Simulation summary

near-interfacial H_i defect in an a-ZrO$_2$/a-Al$_2$O$_3$ stack, amorphous Al$_2$O$_3$ layer, 1.4 Å away from interface 2, bonded to 1 oxygen when the charge is +1 and to 1 zirconium when it is -1
functional: DFT (r2SCAN)
remark: one site in one model; shallow levels aren't counted; includes a wider rearrangement of the stack; its depth differs with its charge
thermodynamically stable charge state with E$_F$ at the valence band maximum of amorphous ZrO$_2$: 1 e
stable charge state at the CBM of amorphous ZrO$_2$: -1 e

an O vacancy near the interface of amorphous ZrO2 on amorphous SiO2, 0.6 Å into the amorphous ZrO2 from interface 2, at a site bonded to 1 Si + 2 Zr
functional: HISS
remark: one site in one model; shallow levels aren't counted; the defect moves or rebonds away from this site; includes a wider rearrangement of the stack; a lower structure may be missing
thermodynamically stable charge state with E$_F$ at the valence band maximum of amorphous ZrO$_2$: 2 e
stable charge state at the CBM of amorphous ZrO$_2$: -2 e